Compound & System & Method & Mean length of the Te atom's bonds to the host (in the third atomic layer) [Å] & Mean length of the Te atom's bonds to the host (in the fifth atomic layer) [Å] & Mean length of the Te atom's bonds to the host (in the seventh atomic layer) [Å] & Mean length of the Te atom's bonds to the host (in the ninth atomic layer) [Å] \\
\hline
H-covered InP(001), 2×2 reconstructed & neutral Te atom on P's site, 1.39 nm² periodic cell with one H atom on every dimer & r2SCAN+rVV10 & 2.90 & 2.87 & 2.86 & 2.85 \\